Simulation summary

crystal & symmetry & system & functional & result \\
\hline
Li2InGaS4 & I-4 & - & PBEsol & static dielectric constant 8.0 \\
Ag1 Bi1 Cd1 & C2/m & keeping the AgZnBi lattice & PBEsol & lowest optical phonon at the zone centre (negative if imaginary) 36.64 cm⁻¹ \\